Calculated properties

[DFT (r2SCAN)] C2 Cr3 in P4/mbm, (110) in-plane biaxial strain of +1.5%: a-axis lattice constant = 5.215 Å, lattice constant c = 3.143 Å, volumetric mass density = 6.996 g/cm^3, mean distance to the closest neighbouring atom = 1.943 Å, shortest Cr–X distance (X in the first shell) = 2.103 Å, maximum first-shell bond length around chromium = 2.230 Å; vs experiment: unstrained C2 Cr3 (orthorhombic, Pnma): density 6.68 g/cm³ (X-ray density)
[r2SCAN+rVV10] Cl4 H2 Si2 in P2_1/c, at a pressure of 4 GPa: a-axis lattice constant = 6.687 Å, unit cell dimension b = 5.886 Å, lattice constant c = 7.657 Å, volumetric mass density = 2.292 g/cm^3, mean distance to the closest neighbouring atom = 1.752 Å, shortest Cl–X distance (X in the first shell) = 2.038 Å
[hybrid DFT (HSE06)] Al1 Mg2 N4 Sb1 in Pmn2_1, uniaxially strained by -0.75% along [001]: a-axis lattice constant = 6.491 Å, unit cell dimension b = 5.851 Å, lattice constant c = 5.237 Å, volumetric mass density = 4.231 g/cm^3, mean distance to the closest neighbouring atom = 1.943 Å, shortest Mg–X distance (X in the first shell) = 2.053 Å
[DFT (r2SCAN)] Hg4 S1 Se2 Te1 in Pmm2, at a pressure of 2 GPa: a-axis lattice constant = 4.345 Å, unit cell dimension b = 8.689 Å, lattice constant c = 6.136 Å, volumetric mass density = 8.028 g/cm^3, mean distance to the closest neighbouring atom = 2.614 Å, avg. NN distance at the Hg site (4 neighbors) = 2.664 Å
[DFT (r2SCAN)] W3CrB4 in Imm2, +0.75% uniaxial strain along [100]: a-axis lattice constant = 3.100 Å, unit cell dimension b = 3.084 Å, lattice constant c = 16.60 Å, volumetric mass density = 13.53 g/cm^3, mean distance to the closest neighbouring atom = 2.069 Å, shortest W–X distance (X in the first shell) = 2.287 Å
[DFT-PBEsol] Fe4 V3 in I4/mmm, (001) in-plane biaxial strain of -2% (remark: doubtful): a-axis lattice constant = 2.820 Å, lattice constant c = 19.98 Å, volumetric mass density = 7.866 g/cm^3, mean distance to the closest neighbouring atom = 2.425 Å, shortest Fe–X distance (X in the first shell) = 2.420 Å, maximum first-shell bond length around iron = 2.957 Å
[DFT-PBEsol] Fe3 Ni1 in P6_3/mmc, at a pressure of 8 GPa: a-axis lattice constant = 4.835 Å, lattice constant c = 3.880 Å, volumetric mass density = 9.566 g/cm^3, mean distance to the closest neighbouring atom = 2.386 Å, avg. NN distance at the Fe site (12 neighbors) = 2.402 Å
[DFT-PBEsol] Fe1 Ge1 Mn1 Rh1 in F-43m: a-axis lattice constant = 5.820 Å, volumetric mass density = 9.649 g/cm^3, mean distance to the closest neighbouring atom = 2.520 Å, shortest Fe–X distance (X in the first shell) = 2.520 Å, maximum first-shell bond length around iron = 2.520 Å